First-principles data

Calculations on the gas-phase dissociation Ti(NMe2)(OH)2 → Ti(OH)2 + NMe2 with PBE0-D3(BJ)//ωB97X-D3(BJ) (remark: not checked against measurements) yield a bond strength (BDE, 0 K) of 3.43 eV.
Calculations on one impact of a neutral 14 eV Ar atom on graphite(0001) (incident at 45° from the normal, on a line that passes 1.90 Å from C at the top and 1.47 Å from C at the top, slab at 0 K, depths below the host's highest atom, negative above it) with r²SCAN molecular dynamics (remark: one trajectory, not a mean) yield a kinetic energy of the projectile at t = 1.3 fs of 14.03 eV, a kinetic energy of the projectile at t = 9.2 fs of 13.91 eV, a kinetic energy of the projectile at t = 17.2 fs of 13.29 eV, a kinetic energy of the projectile at t = 25.5 fs of 11.40 eV, a kinetic energy of the projectile at t = 34.8 fs of 8.12 eV and a kinetic energy of the projectile at t = 39.1 fs of 6.79 eV.
Calculations on wurtzite-type AlN with La substituting 25% of the cations in c-axis-oriented columns (unstrained Al₃₆La₁₂N₄₈ supercell) with DFT-LDA (remark: not checked against measurements) yield an a lattice parameter of 3.281 Å and a unit-cell dimension along the c axis of 5.224 Å.
Calculations on a surface O atom (bonded to 4 Mg, and to Si of the adsorbate; 0.6 Å above the adsorbate-free surface's top heavy atom) beside intact adsorbed Si2Cl6 on bare MgO(100) (coverage 0.71 per nm²) with r²SCAN+rVV10 (remark: a bond of the surface opens) yield a length of the shortest oxygen–magnesium bond of 2.23 Å, a longest O–Mg bond length of 2.38 Å and an O–Si bond length to the adsorbate of 1.65 Å.
With r2SCAN meta-GGA, we obtain for Be,O-codoped wurtzite Al₀.₆₇Sc₀.₃₃N with 4.17% of the cation sites occupied by Be and 4.17% of the anion sites by O (zero stress, one Al₃₀Sc₁₆Be₂N₄₆O₂ SQS supercell, coherent switching path through the planar layered-hexagonal structure) (remark: the same calculation in r2SCAN+rVV10 missed its lab check; real films switch at far lower fields) an ideal coercive field from the steepest point of the switching energy profile, forward of 13.3 MV/cm and an intrinsic E_c from the steepest slope of the path (backward) of 14.3 MV/cm.
Calculations on MoO2Br2 adsorbed on Cu₂O(100) with bridging OH at an areal density of 5.6/nm², standing in for copper's native oxide (1.43 nm² surface unit cell) with r²SCAN+rVV10 (remark: an electron probably moves on adsorption) yield a minimum interatomic distance between Mo of the adsorbed molecule and O of the substrate surface of 2.20 Å, a minimum interatomic distance between O of the adsorbed molecule and Cu of the substrate surface of 2.03 Å, a relative lengthening of the molecule's most elongated Mo-O bond upon adsorption of 8 % and an adsorbate net charge from Bader analysis of -0.64 e.
Calculations on a free-standing (001) film of 6 cation layers cut from polar orthorhombic (Pca21) HfO2 (polar axis c, at +3% biaxial strain, with 1 × (OH⁻ added on the positive face and H⁺ added on the negative face) per 28 Å² cell) with r²SCAN+rVV10 (remark: not checked against measurements) yield a mean d(M–O_2c) at the P⁺ surface of 2.05 Å, an average Bader charge on O atoms bonded to 2 cations at the positively polarized surface of -1.31 e, a mean d(M–O_3c) at the P⁺ surface of 2.16 Å, an average Bader charge on O atoms bonded to 3 cations at the positively polarized surface of -1.27 e, a mean d(M–O_4c) at the P⁺ surface of 2.24 Å and an average Bader charge on O atoms bonded to 4 cations at the positively polarized surface of -1.36 e.
With CCSD(T)//PBE0-D3(BJ), we obtain for the gas-phase reaction WF3Cl3 → WF2Cl3 + F a BDE_298 of 392.4 kJ/mol.
Calculations on interstitial C near the interface of SiO2 on 4H-SiC(11-20) (6.4 Å into the 4H-SiC from interface 1, bonded to 1 C + 2 Si at charge +2, bonded to 1 C + 3 Si at charge -2, Fermi level at the VBM of 4H-SiC, against graphite) with HSE06 hybrid DFT (remark: one site in one model; not checked against measurements) yield a defect formation energy in charge state +2 of 4.08 eV, a defect formation energy in charge state +1 of 4.97 eV, a defect formation energy in charge state 0 of 6.58 eV, a defect formation energy in charge state -1 of 8.98 eV and a defect formation energy in charge state -2 of 11.76 eV.
With HSE06-D3(BJ)//r²SCAN+rVV10, we obtain for the etch step (*O)2SiF2 + CF4(g) → (*O)SiF3 + *OCF3 (CF4 breaking the Si-O back bond; once the site has reacted with 1 HF) on amorphous SiO₂ with a surface OH density of 4.1 nm⁻² (cleavage of the 1.61 Å bond of the Si initially coordinated by F at 1.57 and 1.58 Å and O at 1.60 and 1.61 Å, cell area 1.45 nm²) (remark: not checked against measurements; one patch of a glass that a learned potential made; one site of one small amorphous model; the surface is metastable, as it has a lower form) an adsorption energy ΔE_ads of the unreacted species (more negative = more strongly bound) of -0.20 eV, a reaction energy from separated reactants to product of -0.26 eV and a reaction energy ΔE at the best site identified (product minus isolated reactants) of -0.44 eV.
Calculations on Si-doped wurtzite Al₀.₆₇Sc₀.₃₃N with Si on 18.8% of cation sites and charge-compensating vacancies on 6.25% of cation sites (fully relaxed, single Al₂₀Sc₁₆Si₉N₄₈ SQS) with r²SCAN+rVV10 yield a stiffened longitudinal acoustic velocity along c of 8.53 km s⁻¹.
With HSE06 on r²SCAN geometries, we obtain for GaN (P63mc) with S on 2.78% of the N sites (1.2×10²¹ cm⁻³) (periodic array of neutral dopants, at the undoped r2SCAN lattice, no spin-orbit coupling) (remark: not checked against measurements) a Fermi level relative to the conduction band minimum in the rigid-band model of the undoped host with the same number of electrons of 1.329 eV and a DOS at the Fermi level in the rigid-band approximation (undoped host, same electron density) of 2e+21 per eV per cm³.
With B2GP-PLYP-D3(BJ)//ωB97X-D3(BJ), we obtain for gas-phase TiO(OH) fragmenting into Ti(OH) and atomic oxygen (remark: not checked against measurements; a ground state's spin is unsure) a bond strength (BDE, 0 K) of 7.06 eV.
Calculations on a vacuum-separated ZrO₂ (001) slab containing 6 cation planes and constructed from the non-centrosymmetric orthorhombic structure (space group Pca2_1) (polarization axis c, -3% applied biaxial strain, adsorbate-free, faces identified by their as-cleaved polarity) with one-shot HSE06 on r²SCAN+rVV10 orbitals and geometries (remark: not checked against measurements; the film left that phase as it relaxed, and what it became depends on the search) yield a surface excess energy per unit area, averaged over both sides and referenced to the equally strained crystal of 1.202 J/m² and an E_rel (ref. bulk m-phase, P21/c, at zero strain) of 461.2 meV per cation.
With r²SCAN + Kubo-Greenwood on PBEsol geometries, we obtain for a random distribution of interstitial boron in cubic Ir in #225 (mean over directions with stationary atoms, 2.9 defects for every 100 sites of the host lattice) (remark: not checked against measurements; spin-orbit coupling, which is left out, would probably raise it) an electrical resistivity in the T → 0 limit of 5.2 μΩ cm and a concentration-normalised residual resistivity of the defects of 1.8 μΩ cm per % of sites.
With r²SCAN+rVV10, we obtain for TMA/W(110) (clean surface) (coverage 0.88 per nm², reacted: split into AlCH3 (on W) and 2 × CH3 (on W), 2 Al-C bonds opened) (remark: this method missed its lab check; counts from the monomer, though the vapour can be largely dimers; other products may be lower) a reactive adsorption energy E_ads vs. gas-phase adsorbate (more negative = stronger binding) of -3.79 eV.
With HSE06 ΔSCF on r²SCAN+rVV10 geometries, we obtain for a surface O atom (bonded to H and In, and to Al of the adsorbate; 0.3 Å above the adsorbate-free surface's top heavy atom) beside the adsorbed product of the step O-AlMe2* + H2O → O-AlMe(OH)* + CH4 (earlier: AlMe3 monomer binds at O-H and loses Me as CH4) on amorphous InGaZnO₄ with 6.9 OH groups/nm² (at a coverage of 0.86/nm²) (remark: its lab check passed, but had no case like this; one small patch, and a learned potential made the glass; the surface is metastable, as it has a lower form; the product may have lower forms) an O 1s BE (vs. E_vac of the adsorbate-free surface, one-point calibration to experiment) of 536.97 eV and an O 1s binding energy shift relative to the substrate peak of 2.43 eV.
With rev-vdW-DF2, we obtain for CH₃CHCHCH* ⟶ CH₃CCHCH* + H* at the Si-terminated (011) facet of PtSi (lattice constants b < a < c) (remark: the barrier may be too low, as DFT didn't follow the whole path) a d_TS(C-H), breaking bond of 1.82 Å, a magnitude of the TS imaginary frequency with the slab atoms held fixed of 599 cm-1, a Bader charge on the adsorbate in the transition state (net) of -1.23 e and a zero-point vibrational energy correction to the forward reaction barrier of -0.15 eV.
Calculations on cyclo[C(CC)CCC(CH₂)CHCH](ads) + O(ads) → cyclo[C(CC)CCC(CH)CHCH](ads) + OH(ads) on Ru(101̄5) with harmonic transition-state theory on optB88-vdW//rev-vdW-DF2 (remark: the same calculation in rev-vdW-DF2 missed its lab check on barriers) yield a lg(k_f/s⁻¹) at 200 °C, site-normalised, unit coverages of -8.3, a lg(k_f/s⁻¹) at 300 °C, site-normalised, unit coverages of -4.5, a lg(k_f/s⁻¹) at 400 °C, site-normalised, unit coverages of -1.9 and a common logarithm of the rate constant of the back reaction in s⁻¹ per site, at 300 °C and unit coverages of 1.1.
Calculations on polar orthorhombic (Pca21) ZrO2 with Si on 6.25% of the cation sites and uncompensated vacancies on 1.56% of the O sites (stress-free, one quasi-random Zr30Si2O63 cell, lowest unconstrained path found for polarization reversal in 32 formula units) with HSE06 on r²SCAN+rVV10 geometries (remark: the saddle is unconfirmed) yield a calculated energy band gap (at the transition state) of 2.07 eV.
With r2SCAN meta-GGA, we obtain for the complex formed by Sn-site In and H in an interstitial position in rutile O₂Sn (charge 0, C1 symmetry, local vibrational mode: the 2nd highest of 3, a bend or wag of H across its bond to O) a deuterium isotopic shift Δν in the harmonic approximation (D substituted for the defect H) of -316.9 cm-1, a harmonic H/D frequency ratio with the defect's H replaced by D of 1.371 and a harmonic isotopic shift on replacing ¹⁶O with ¹⁸O at a site 0.98 Å from the defect's H of -2.3 cm-1.
Calculations on a (001) superlattice of perovskite SrTiO3 and LaAlO3 (2 and 2 cation planes in turn, stress-free) with r²SCAN+rVV10 (remark: not checked against measurements) yield an energy with respect to 0.5 SrTiO₃ + 0.5 LaAlO₃ in their perovskite phases of 43.3 meV per formula unit.
Calculations on a Zn atom (bonded to 4 O at 1.90 to 2.06 Å) in amorphous Ga-Zn oxide (Ga:Zn = 1:1) (defect-free, quenched sample 2) with LAK on r²SCAN geometries (remark: such values missed their lab check; a learned potential made the glass) yield a C_Q (e²qQ/h) of ⁶⁷Zn of 22.0 MHz.
Calculations on the gas-phase reaction HfCpCl3 + Si(NH2)3 → HfCpCl2 + SiCl(NH2)3 (second reactant: a molecular model of a K centre, which is a threefold Si with an unpaired electron; surface modeled: silicon nitride) with ωB97X-D3(BJ) yield a first product's Hirshfeld charge on hafnium of 0.46 e, an interatomic distance R(Si-Cl) of the newly created bond in the second product of 2.07 Å, a Mayer bond order of the new Si-Cl bond in the second product of 1.10 and a Hirshfeld charge of the silicon atom in the second product of 0.44 e.
With HSE06 ΔSCF on r²SCAN+rVV10 geometries, we obtain for a Si atom (in ClH2Si; bonded to 2 H and Cl, and to N of the surface) of reacted SiH2Cl2 (split into ClH2Si (on N and Si) and Cl (on Si)) on adsorbate-free β-Si₃N₄(0001) (at a coverage of 0.67/nm²) (remark: not checked against measurements; the surface is metastable, as it has a lower form; other products may be lower) a Si 2p3/2 core-electron binding energy shift (ΔCEBE) from Si attached to 2 H and 2 Cl in an isolated SiH₂Cl₂ molecule of -1.05 eV.
With r2SCAN meta-GGA, we obtain for the bound H–vacancy pair, with the vacancy on the V site, in hexagonal AlCV₂ in #194 (H adjacent to 3 V, after one lattice Al hops into the V vacancy, counting the cost of creating the vacancy, H₂ gas as H source, pure V as sink for the removed atom) (remark: not checked against measurements) an E_sol (no ZPE) of 3.41 eV and a ZPE-corrected solution energy of 3.48 eV.
With rev-vdW-DF2 on r²SCAN+rVV10 geometries, we obtain for one CO2 molecule in amorphous SiO₂ with one OH group per six Si atoms (Si₃₆O₇₅H₆ model) (remark: not checked against measurements; the glass is a bond-switching model) an insertion energy at the most favorable site (from the gas phase, negative when bound, median across 5 cells) of -0.39 eV.
With RPBE//rev-vdW-DF2, we obtain for cyclo[CH2CHCHCHCHCH] adsorbed on Al-terminated γ-TiAl(110) (remark: the same calculation in rev-vdW-DF2 missed its lab check) a formation energy (reference species: CH₄(g), H₂(g)) of 7.75 eV.
Calculations on an In atom (bonded to 5 O; 3.86 Å from the defect) at interstitial H (charge -1; as H on metal; nearest metals In at 1.9 Å, Zn at 2.0 Å, In at 2.0 Å, Ga at 3.2 Å and In at 3.5 Å) in amorphous In-Ga-Zn-O (In:Ga:Zn = 4:1:1) with r2SCAN meta-GGA (remark: not checked against measurements; a learned potential made the glass; usually not the lowest form at this charge; without the cell's charged background, about 0.2 eV higher per unit of positive charge; with the core hole its sign may differ) yield an In 1s binding energy shift without final-state effects, relative to the In average in the defect-free film of -0.11 eV and a ΔE_B(In 1s, initial state) with respect to the same site in the defect-free cell of -0.21 eV.
Calculations on an F atom (bonded to 2 Al of the surface; one of 2 alike) of reacted NF3 (split into N (on Al and Ni) and 3 × F (on Al)) on pristine NiAl (110) facet (at a coverage of 1.08/nm²) with RPBE ΔSCF on r²SCAN+rVV10 geometries (remark: its lab check passed, but had no case like this; other products may be lower) yield a F 1s binding energy (referenced to the Fermi level, calibrated to one measured line) of 685.04 eV.
With PBE0-D3(BJ)//ωB97X-D3(BJ), we obtain for the vapor-phase conversion of Pt(CH₃)₂(CO)₂ and Si₂H₆ into PtH(CH₃)(CO)₂ and CH₃SiH₂SiH₃ by exchange of ligands (remark: not checked against measurements) a ΔH_rxn at 298 K of -41.9 kJ/mol.
Calculations on a C atom (bonded to H, 2 C and Zr; C-C 1.42 Å, C-Zr 2.52 Å; one of 4 alike) of gaseous methoxo(methyl)bis(methylcyclopentadienyl)zirconium (Zr(MeCp)2Me(OMe)) (single molecule in vacuum) with r²SCAN on r²SCAN+rVV10 geometries yield a ground-state QTAIM charge of C of -0.06 e, a final-state partial charge on C from Bader analysis, including the charge of the core hole of -1.28 e and a spread of initial-state C 1s binding-energy shifts over like sites (maximum minus minimum) of 0.23 eV.